rVV10 predicts that monoclinic BiSAt in No. 11 (uniaxially strained by +4.5% along [100], zero transverse strain) has a min. optical phonon freq. at Γ (imag. as negative) of 34.80 cm^-1.